IrHF⁺ formation from gas-phase IrHF$_{2}$ (e⁻ + IrHF$_{2}$ → IrHF⁺ + F + 2e⁻) by ωB97M-V//ωB97X-D3(BJ) (remark: not checked against measurements) -> thermodynamic threshold energy at 0 K 14.08 eV
the gas-phase dissociative ionization e⁻ + AlCl3(thf) → AlCl2(thf)⁺ + Cl + 2 e⁻, thf: tetrahydrofuran by r2SCAN-D4//ωB97X-D3(BJ) (remark: not checked against measurements) -> thermodynamic threshold energy at 0 K 11.01 eV
gas-phase dissociative electron attachment e⁻ + AsH2(OEt) → AsH(OEt)⁻ + H by ωB97M-V//ωB97X-D3(BJ) (remark: not checked against measurements) -> thermodynamic threshold energy at 0 K 1.92 eV
SiCl(g) + e⁻ → Si⁻(g) + Cl(g) by r2SCAN-D4//ωB97X-D3(BJ) (remark: not checked against measurements) -> thermodynamic threshold energy at 0 K 2.92 eV
gas-phase dissociative electron attachment e⁻ + AsEt → As⁻ + C2H5 by CCSD(T)//ωB97X-D3(BJ) (remark: not checked against measurements) -> thermodynamic threshold energy at 0 K 1.43 eV
gas-phase dissociative electron attachment e⁻ + AlMe2(NEt2) → AlMe(NEt2) + CH3⁻ by ωB97M-V//ωB97X-D3(BJ) (remark: not checked against measurements) -> thermodynamic threshold energy at 0 K 3.65 eV
gas-phase dissociative attachment (e + Nb(OH)₃ → OH + Nb(OH)₂⁻) by CCSD(T)//ωB97X-D3(BJ) (remark: not checked against measurements; a ground state's spin is unsure; spin-contaminated) -> thermodynamic threshold energy at 0 K 4.09 eV
gas-phase dissociative electron attachment e⁻ + ZnCl(dmp) → Zn(dmp) + Cl⁻, dmp: 3-dimethylaminopropyl by r2SCAN-D4//ωB97X-D3(BJ) (remark: not checked against measurements) -> thermodynamic threshold energy at 0 K 1.30 eV